Computed values

CdZn4SSe4 [I-4m2] by evGW@r2SCAN -> calculated smallest direct gap 2.644 eV
GaAl3AsSb3 [R3m] by optB88-vdW -> calculated smallest direct gap 0.182 eV
InGa2Sb3 [Imm2] by B1WC -> calculated smallest direct gap 0.450 eV
CaTlAlS4 [Cmcm], constrained to the CaInAlS4 lattice by B3LYP -> calculated smallest direct gap 2.224 eV